formula  symmetry  system  theory  remark  result
Zn2HgS3  No. 1  -  DD-r²SCANH  -  theoretical lowest direct bandgap 2.148 eV
Li6UO6  No. 166  +3% (0001) biaxial strain, out-of-plane dimension fixed  PBEsol+U+SOC  -  theoretical lowest direct bandgap 2.822 eV
CuAuBi2Te6  No. 8  ε_[001] = +1.6%, uniaxial  HISS+SOC  doubtful: the gap is so narrow that the bands may be crossed or inverted  theoretical lowest direct bandgap 0.148 eV
TeSeO4  No. 46  (100)-plane biaxial strain: -4.5%  hybrid DFT (HSE06)  -  theoretical lowest direct bandgap 3.999 eV
NbSe2  No. 88  -  DFT (r2SCAN)  -  theoretical lowest direct bandgap 0.222 eV
GaAlPAs  No. 25  (001)-plane biaxial strain: -2%  evGW@r²SCAN  -  theoretical lowest direct bandgap 2.365 eV
C6H11NO2  No. 2  +1.5% strain along the [010] axis, no transverse cell relaxation  r²SCANh  doubtful: a label or description may not fit the structure that was computed  theoretical lowest direct bandgap 6.268 eV
Cd4Zn4Se7Te  Pmm2  +3% shear strain between [001] and [100]  PBEsol+D3  -  theoretical lowest direct bandgap 0.632 eV
C4H5N3S  P-1  -  HSE03+SOC  -  theoretical lowest direct bandgap 4.705 eV
PbMgSnS3  No. 156  -  DFT (r2SCAN)  -  theoretical lowest direct bandgap 0.787 eV
InAlPAs  P3m1  -  hybrid DFT (HSE06)  -  theoretical lowest direct bandgap 1.594 eV
SnGe2SeTe2  No. 8  ε_[010] = -1.5%, uniaxial  HSE06@PBE  -  theoretical lowest direct bandgap 0.719 eV
Ag2HfSO6  No. 225  at a pressure of 2.5 GPa  hybrid DFT (HSE06)  -  theoretical lowest direct bandgap 4.425 eV; harmonic mean of the directional hole effective masses 2.413 mₑ
C8H2Cl4O4  No. 12  at a pressure of 1.5 GPa  evGW0@r²SCAN  -  theoretical lowest direct bandgap 6.061 eV
Sn5Mg2Se3Te4  No. 44  -  vdW-DF2  -  theoretical lowest direct bandgap 0.344 eV
CdHg3Zn4Te8  No. 156  -  hybrid DFT (HSE06)  -  theoretical lowest direct bandgap 0.795 eV